{"compound": "Rb3AuBr6", "space_group": "Immm", "method": "r2SCAN+rVV10", "field gradient Vzz (Au) [×10²¹ V/m²]": 12.5, "field gradient's asymmetry (Au)": 0.02, "quadrupole coupling size (Au) [MHz]": 165, "highest NQR line (Au) [MHz]": 82.3}